Crystal & Method & Remark & Separation between the metal and substrate slabs [Å] \\
\hline
Re(0001)/ZrO$_2$(001) (tetragonal zirconia structure) interface & r2SCAN+rVV10 & - & 1.74 \\
Ir(111)/CaF$_2$(110) (fluorite type) interface & r2SCAN+rVV10 & - & 2.27 \\
Mo(110)/SnO$_2$(101) (rutile type) interface & r2SCAN+rVV10 & the interface didn't stay intact & 1.06 \\
Ta(110)/Ti-ended PbTiO$_3$(100) (tetragonal perovskite type) interface & r2SCAN+rVV10 & - & 1.63 \\
TiAl(101)/Ti-ended PbTiO$_3$(100) (tetragonal perovskite type) interface & r2SCAN+rVV10 & - & 1.34 \\
Cr(110)/Si$_2$N$_2$O(010) (sinoite type) interface & r2SCAN+rVV10 & - & 1.71 \\
Nb(110)/Mo$_2$C(101) (ζ-Fe2N type) interface & r2SCAN+rVV10 & - & 1.25 \\
CoAl(110)/Al$_2$SiO$_5$(101) (andalusite type) interface & r2SCAN+rVV10 & - & 1.57 \\
Al$_3$Sc(111)/YAlO$_3$(010) (orthorhombic perovskite type) interface & r2SCAN+rVV10 & - & 1.66 \\
Ir(111)/Si$_3$N$_4$(0001) (β-silicon nitride structure) interface & r2SCAN+rVV10 & - & 1.73 \\
Sb(0001)/GaN(11$\bar{2}$0) (wurtzite type) interface & r2SCAN+rVV10 & - & 2.21 \\
Ru(0001) on ThO2(111) (fluorite structure) & r2SCAN+rVV10 & - & 1.85 \\
Os(0001)/Nb$_2$O$_5$(110) (B-type pentoxide type) interface & r2SCAN+rVV10 & - & 2.13 \\
Re(0001)/LiNbO$_3$(11$\bar{2}$0) (lithium niobate type) interface & r2SCAN+rVV10 & - & 1.29 \\
Ta(110)/Al$_2$O$_3$(0001) (corundum structure) interface & r2SCAN+rVV10 & - & 2.11 \\
Mo(110)/InTaO$_4$($\bar{1}$11) (wolframite type) interface & r2SCAN+rVV10 & - & 1.31 \\